With PET-OMAD-S (machine-learned potential), we obtain for Mo3IrRuAl3 (P3m1) a wavenumber of the lowest-lying optical phonon at the Brillouin zone centre (negative if imaginary) of 101.0 cm-1.

With PBEsol, we obtain for CuCo2Al3 (P4/mmm) a wavenumber of the lowest-lying optical phonon at the Brillouin zone centre (negative if imaginary) of 136.8 cm-1.

With r2SCAN, we obtain for Ti3AuN (Pm-3m) a wavenumber of the lowest-lying optical phonon at the Brillouin zone centre (negative if imaginary) of 135.0 cm-1.

With LDA, we obtain for Heusler TiCu2Al (under biaxial strain of +1.6% in the (001) plane) a wavenumber of the lowest-lying optical phonon at the Brillouin zone centre (negative if imaginary) of 142.3 cm-1.

Calculations on ZnScAsSe (R3m) with HSE06 yield a wavenumber of the lowest-lying optical phonon at the Brillouin zone centre (negative if imaginary) of 44.92 cm-1.

Calculations on CdInPS (R3m) with r2SCAN yield a wavenumber of the lowest-lying optical phonon at the Brillouin zone centre (negative if imaginary) of 48.04 cm-1.

With HSE06, we obtain for La2IrTe (R-3m) a wavenumber of the lowest-lying optical phonon at the Brillouin zone centre (negative if imaginary) of 74.95 cm-1.

With r2SCAN, we obtain for BaCdSn (P63/mmc) a wavenumber of the lowest-lying optical phonon at the Brillouin zone centre (negative if imaginary) of 32.20 cm-1.

With r2SCAN, we obtain for Nb3Cr (P4/mmm) a wavenumber of the lowest-lying optical phonon at the Brillouin zone centre (negative if imaginary) of 112.7 cm-1.

Calculations on LiAl2S3I (Cm) with PET-MAD-S 1.6 (machine-learned potential) yield a wavenumber of the lowest-lying optical phonon at the Brillouin zone centre (negative if imaginary) of 45.44 cm-1.

With PBEsol, we obtain for MnMoF6 (R-3) a wavenumber of the lowest-lying optical phonon at the Brillouin zone centre (negative if imaginary) of 90.98 cm-1.

With MACE-MPA-0 (machine-learned potential), we obtain for InB3Sb4 (Cm) a wavenumber of the lowest-lying optical phonon at the Brillouin zone centre (negative if imaginary) of 53.80 cm-1.

When CaF2 (Fm-3m) is measured, the thermal conductivity is 9.7 W/(m K). With r2SCAN, we obtain for calcium fluoride (CaF2) (Pnnm) a wavenumber of the lowest-lying optical phonon at the Brillouin zone centre (negative if imaginary) of 41.18 cm-1, a mean phonon thermal conductivity κph at a temperature of 300 K of 7.782 W/m·K and a direction-averaged lattice contribution to the thermal conductivity at room temperature with every element isotopically pure of 7.807 W/m·K.

Calculations on zinc oxide (ZnO) (P63mc) (under biaxial strain of -0.5% in the (11-20) plane) with Tersoff (force field) yield a wavenumber of the lowest-lying optical phonon at the Brillouin zone centre (negative if imaginary) of 37.81 cm-1.

With PBEsol, we obtain for PbSiC (P-3m1) a wavenumber of the lowest-lying optical phonon at the Brillouin zone centre (negative if imaginary) of -25.91 cm-1.

Calculations on KRbAl2Se4 (Pm) with r2SCAN yield a wavenumber of the lowest-lying optical phonon at the Brillouin zone centre (negative if imaginary) of 23.61 cm-1, a mean electronic dielectric constant ε∞ of 3.398 and a long-wavelength refractive index n∞ averaged over polarisation directions of 1.843.